Simulation summary

r2SCAN meta-GGA gives Ni4InSn3 in Pmmn a bulk modulus of 121 GPa. r²SCAN+rVV10 predicts that LiHgZnInS4 in I-4 has a volume of 22.3 Å³/atom. r²SCAN+U predicts that LiMnP3O9 in P212121 has an energy of formation of -2.48 eV/atom. r2SCAN meta-GGA predicts that Si3C5 in I-42m has a binding energy of a hydrogen-like donor of 59.8 meV, an orbital radius of a hydrogen-like donor of 12.6 Å and a static permittivity that screens a point charge of 9.4. r2SCAN meta-GGA predicts that Hf2FeCo5B2 in P4/mbm has a density of 10.71 g/cm³, an energy above competing phases of 32 meV/atom, a cohesive energy of 5.78 eV/atom and a states at Fermi level of 0.30 per eV per atom. r2SCAN meta-GGA gives Sm2Zr2O5S2 in I4/mmm (remark: 4f moments left out) a net moment of 0.00 μB/atom. r2SCAN meta-GGA gives BaHf4N6(3 1 1) in Cmmm a surface energy of 1.59 J/m2. r2SCAN meta-GGA predicts that MnSc4AlNb6O24(0 1 0) in P-1 (on: anion) has an adsorption energy of H on an anion of -1.11 eV. r2SCAN meta-GGA predicts that SmCo2P2 in P4/nmm has a bulk modulus of 161 GPa. r²SCAN+rVV10 gives TlGeTeO6 in P312 a volume of 13.5 Å³/atom. r2SCAN meta-GGA gives NiPd2Ag2Al2(0 0 1) in I4/mmm (spin-unpolarized) a work function of 4.15 eV. r2SCAN meta-GGA gives SrIrSb in P213 a density of 8.10 g/cm³, a cohesive energy of 4.52 eV/atom and a states at Fermi level of 0.205 per eV per atom. r2SCAN meta-GGA predicts that La4GeS2(0 1 2) in Cmcm has a surface energy of 0.79 J/m2. the study of doping limits (r²SCAN, against HSE06's band edges) predicts that Mg6Se5S in C2/m has a n-type doping limit below the conduction-band bottom of -0.21 eV, a p-type doping limit above the valence-band top of -0.01 eV and a lower doping limit of -0.21 eV. r2SCAN meta-GGA predicts that CaTaO3(1 0 0) in Pnma has a work function of 3.17 eV. r2SCAN meta-GGA gives BaSnN2 in P4/nmm an energy of formation of -0.36 eV/atom.